Q: What does r²SCAN+rVV10 give for monoclinic LaBi$_{3}$S$_{6}$ in P2$_{1}$/m?
A: The theoretical density is 6.13 g/cm³, the signed distance to the hull of all other phases (positive above) is 3 meV atom⁻¹ and the cohesive energy E$_{c}$ is 4.01 eV/atom.